First-principles data

bare (100) face of TiN, C atom (bonded to 3 H and Al) of intact adsorbed AlMe3, adsorption density 0.86 nm⁻²
functional: RPBE ΔSCF on r²SCAN+rVV10 geometries
remark: not checked against measurements; the hole is probably overscreened in this small cell
C 1s binding energy shift relative to C bonded to 3 H and Al in gas-phase trimethylaluminum, with the work function of the adsorbate-free surface added: -2.48 eV

the gas-phase dissociative electron attachment e⁻ + allyl → CH2CHCH + H⁻, parent molecule: allyl radical
functional: PBE0-D3(BJ)//ωB97X-D3(BJ)
remark: not checked against measurements
thermochemical onset at 0 K: 3.95 eV

ZrCl₄ adsorbed on the bare (0001) facet of Ti, molecularly adsorbed at 0.84 per nm²
functional: r²SCAN+rVV10
remark: partly dissociated, with a bond stretched by over 18%; may include a change of the slab's magnetic state; the slab's magnetism is unchecked; the slab's magnetism is probably much exaggerated; at best metastable, as a reacted form is lower in r2SCAN+rVV10
minimum Zr-Ti distance between adsorbate Zr and surface Ti: 2.53 angstrom
minimum Cl-Ti distance between adsorbate Cl and surface Ti: 2.45 angstrom
largest change in Zr–Cl bond distance upon adsorption: 0.439 angstrom

gas-phase reaction e + NiPr → (CH₃)₂CN + H⁺ + 2e, parent molecule: isopropylnitrene
functional: r²SCAN-D4//ωB97X-D3(BJ)
remark: not checked against measurements
thermochemical onset at 0 K: 14.78 eV

encounter complex in the gas-phase formation of Mo(OSiH₂OSiH₂OH)(OH)F₄ from MoOF₄ and HOSiH₂OSiH₂OH, singlet; second reactant: a molecular model of a pair of neighbouring silanols; surface modeled: silica
functional: ωB97M-V//ωB97X-D3(BJ)
remark: not checked against measurements
H − H(separated reactants) at 298 K: -79.1 kJ mol⁻¹

bare Mo(110) surface, reaction Mo(MeCp)(CO)2(NO) → O* + C8H7MoNO2* (Mo(MeCp)(CO)2(NO) = dicarbonyl(methylcyclopentadienyl)(nitrosyl)molybdenum) at a full inhibitor layer of butanethiol (bound by BuSH → C4H9S* + ½ H2; 5.9 per nm²), less one molecule per cell,, in-plane cell area 1.54 nm², pressure of the gas 10 Pa
functional: transition-state theory on r²SCAN+rVV10
remark: not checked against measurements; from a constrained structure, not a true saddle; the inhibitors move aside, over an unknown barrier; the rate leaves out the wait in a deeper state, so may be far too fast; the top may be a constrained point on the way into the layer; with estimated vibrations
log10 of the site-normalized net reaction rate in s⁻¹ at 150 °C, with competing channels neglected: -8.4
log10 of the site-normalized net reaction rate in s⁻¹ at 250 °C, with competing channels neglected: -7.2
log10 of the site-normalized net reaction rate in s⁻¹ at 350 °C, with competing channels neglected: -6.3

single Mn atom on free-standing graphene with a divacancy, 4 rim atoms replaced by N and O in turn
functional: r²SCAN+rVV10
remark: this method missed its lab check
depth of the deepest binding site below the free-atom energy (positive if bound): 3.13 eV
transition-state energy for penetration relative to the free atom: -2.88 eV
energy of the Mn atom at its global minimum site, bulk Mn as reference: 0.33 eV
relative energy of the pass-through transition state (zero: Mn atom in its bulk): 0.57 eV
lowest-energy-site energy with respect to an adatom on the pristine monolayer: -2.71 eV
transition-state energy for passing through the sheet, relative to an adatom on the pristine sheet: -2.47 eV

Me-amd adsorbed on Cu(111), Me-amd: N,N'-dimethylacetamidinate
functional: rev-vdW-DF2
nearest surface Cu distance from adsorbate N: 1.96 angstrom
longest C-N bond length in the adsorbate: 1.46 angstrom
C-C bond length of the adsorbed species: 1.51 angstrom

F occupying the oxygen site in amorphous 1:3:6 In-Ga-Zn oxide
functional: HSE06 (relaxed in HSE06)
remark: a learned potential made the glass; not checked against measurements
standard deviation over sites of the reaction energy for filling the O vacancy from ½F₂ (charge 0 when empty, +1 when filled, Fermi level at the CBM): 0.33 eV
standard deviation over sites of the reaction energy for filling the O vacancy from ½F₂ (charge +2 when empty, +1 when filled, Fermi level at the CBM): 0.35 eV

adsorbed SiO on Si-terminated NbSi₂(101̄2)
functional: rev-vdW-DF2
remark: this method missed its lab check
adsorption energy E_ads (negative = bound): -2.76 eV
formation energy w.r.t. H₂O(g) + SiH₄(g) + H₂(g): -1.45 eV

amorphous ternary oxide containing indium and gallium in a mole ratio of 3 to 1, O atom (bonded to 3 In and 1 Ga; 2.69 Å from the defect) at an O vacancy holding one H (charge +1; as H on metal; the missing O was bonded to 1 In and 2 Ga; nearest metals Ga at 1.8 Å, Ga at 2.2 Å, In at 2.3 Å, In at 3.2 Å and Ga at 3.2 Å)
functional: LAK on r²SCAN geometries
remark: such values missed their lab check; a learned potential made the glass
¹⁷O quadrupolar coupling constant C_Q: -2.84 MHz

isolated Cr atom on free-standing monolayer h-BN with a four-atom hole (one N and its 3 neighbours) passivated by one H on each of its 6 rim atoms
functional: HSE06+rVV10 on r²SCAN+rVV10 geometries
remark: the same calculation in r2SCAN+rVV10 missed its lab check
depth of the deepest binding site below the free-atom energy (positive if bound): 0.23 eV
transition-state energy for penetration relative to the free atom: 0.98 eV
lowest-energy-site energy with respect to an adatom on the pristine monolayer: -0.04 eV
transition-state energy for passing through the sheet, relative to an adatom on the pristine sheet: 1.17 eV